Simulation summary

Compound, System, Theory, Remark, Result
the reaction H2* → 2 H* on Mo(110) precovered with 10.7 H per nm², 1.12 nm² cell, RPBE//rev-vdW-DF2, -, "transition-state energy relative to the separately adsorbed products 1.05 eV; TS energy vs. gas-phase reactant 0.04 eV; E_TS(covered) − E_TS(clean), both relative to the gas phase 0.18 eV"
reaction Ti(N(CH3)2)4* → Ti(N(CH3)2)3* + N(CH3)2* on Si-terminated C54-TiSi2(111) precovered with 8.8 Si per nm², A = 1.82 nm², r2SCAN+rVV10//rev-vdW-DF2, "the same calculation in rev-vdW-DF2 missed its lab check on clean surfaces' barriers; the surface itself rearranges; the barrier may be far too high, as the path may not begin at the reactant's lowest pose; the search may have missed a lower arrangement of the layer; DFT didn't follow the whole path", transition-state energy relative to the separately adsorbed products 1.83 eV
elementary step *H2 → 2 *H on Ru(0001) in the presence of 1.3 adsorbed EtCp per nm², A = 1.59 nm², r2SCAN+rVV10//rev-vdW-DF2, the same calculation in rev-vdW-DF2 missed its lab check on clean surfaces' barriers, transition-state energy relative to the separately adsorbed products 0.79 eV; TS energy vs. gas-phase reactant -0.64 eV
reaction SiCl* + H* → HCl* + Si* on Co/Si-terminated CoSi(100) precovered with 16.2 Si per nm², A = 1.17 nm², rev-vdW-DF2, "this method missed its lab check on clean surfaces' barriers; the surface itself rearranges; the layer rearranges into a lower form than its reference; the barrier may be far too high, as the path may not begin at the reactant's lowest pose; the layer is metastable", transition-state energy relative to the separately adsorbed products 0.87 eV
IrF* dissociation to Ir* and F* on Ir(211) at a preadsorbed B coverage of 16.4 nm⁻², A = 1.09 nm², RPBE//rev-vdW-DF2, the surface itself rearranges; an adsorbed state may be short-lived; the saddle has no imaginary mode on a rigid slab, transition-state energy relative to the separately adsorbed products 1.60 eV
the reaction Sc(cyclo[CCHCHCHCH])* → Sc* + cyclo[CCHCHCHCH]* on Al/Sc-terminated Al3Sc(111) precovered with 10.3 N per nm², 1.16 nm² cell, RPBE//rev-vdW-DF2, "the surface itself rearranges; the barrier may be far too high, as the path may not begin at the reactant's lowest pose; the saddle has no imaginary mode on a rigid slab; the layer rearranges into a higher form than its reference, and a lower one may exist; may include a further rebuilding of the surface", transition-state energy relative to the separately adsorbed products 0.89 eV
reaction Si2H6* → 2 SiH3* on Si-terminated CoSi2(111) precovered with 3.6 CO per nm², A = 1.12 nm², RPBE//rev-vdW-DF2, -, "transition-state energy relative to the separately adsorbed products 1.92 eV; TS energy vs. gas-phase reactant 1.70 eV; E_TS(covered) − E_TS(clean), both relative to the gas phase 0.52 eV"
NH3* + Cl* → NH2* + HCl* on Rh(111) (4.0 Cl/nm² precoverage), A = 1.01 nm², rev-vdW-DF2, "this method missed its lab check on clean surfaces' barriers; an adsorbed state may be short-lived; only an estimate, as no saddle converged", transition-state energy relative to the separately adsorbed products 0.22 eV
reaction MoO2Br2* + Si* → MoO2Br* + SiBr* on Si-terminated tetragonal MoSi2(112) precovered with 12.1 O per nm², A = 1.24 nm², optB88-vdW//rev-vdW-DF2, "the same calculation in rev-vdW-DF2 missed its lab check on clean surfaces' barriers; the surface itself rearranges; the layer has a lower arrangement that the search missed; the barrier may be too high, as the path starts above the reactants' lowest state; the saddle has no imaginary mode on a rigid slab; the layer rearranges into a higher form than its reference, and a lower one may exist; may include a further rebuilding of the surface", transition-state energy relative to the separately adsorbed products 3.28 eV
reaction Ni(CH2CHCH2)(Cp)* → Ni(cyclo[CCHCHCHCH])(CH2CHCH2)* + H* on Al/Ni-terminated NiAl(110) precovered with 12.8 Al per nm², A = 0.94 nm², optB88-vdW//rev-vdW-DF2, the same calculation in rev-vdW-DF2 missed its lab check on clean surfaces' barriers; the surface itself rearranges; an adsorbed state may be short-lived, transition-state energy relative to the separately adsorbed products 2.38 eV
surface reaction SiH2Cl2_ad → SiH2Cl_ad + Cl_ad on Si-terminated NbSi2(10-12) in the presence of 5.2 coadsorbed I per nm², A = 1.53 nm², RPBE//rev-vdW-DF2, the surface itself rearranges, transition-state energy relative to the separately adsorbed products 1.92 eV; TS energy vs. gas-phase reactant 1.80 eV
reaction Al(CH3)3* → Al(CH3)2* + CH3* on Al-terminated θ-CuAl2(001) precovered with 15.7 Al per nm², A = 1.46 nm², rev-vdW-DF2, this method missed its lab check on clean surfaces' barriers; the surface itself rearranges, "transition-state energy relative to the separately adsorbed products 0.35 eV; TS energy vs. gas-phase reactant -0.90 eV; E_TS(covered) − E_TS(clean), both relative to the gas phase -0.08 eV"